compound	system	theory	remark	¹⁷O quadrupole coupling constant (C_Q) [MHz]
amorphous InGaZnO4 (cooled at 3 K/ps)	O atom (bonded to 1 In, 1 Ga and 1 Zn at 1.81 to 2.09 Å), defect-free, quenched sample 3	r2SCAN with semicore states	such values missed their lab check; a learned potential made the glass	4.92